Calculated properties

PBEsol ΔSCF on r2SCAN+rVV10 geometries run on α-cristobalite SiO2(101) with 4.9 single silanols per nm², C atom (in C10H10O3Sc; bonded to H, O and 2 C; one of 2 alike) of the adsorbed product of the step O-Sc(C5H5)2* + O3 → O-Sc(C5H5)(C5H5O3)* (earlier: ScCp3 binds at O-H and loses Cp as CpH), coverage 0.61 per nm² (remark: its lab check passed, but had no case like this; the product may have lower forms) finished: C 1s binding energy (referenced to the vacuum level of the adsorbate-free surface, calibrated to one measured line) = 291.68 eV